compound; symmetry; system; theory; result
rhombohedral NiCoGeSi3; R3m; +1.6% [0001] uniaxial strain; PBEsol; cell volume per atom 13.3 A^3/atom
orthorhombic Cu2GeSSe2; Cmc21; -; PET-OMat-S (machine-learned potential); "VRH shear modulus G 26.71 GPa; aggregate Young's modulus Y (VRH) 70.22 GPa; ν_VRH 0.315; longitudinal wave speed cL in a polycrystal 4.388 km s⁻¹; transverse acoustic velocity vT in polycrystalline form 2.283 km s⁻¹; θD from elastic constants 275.5 K"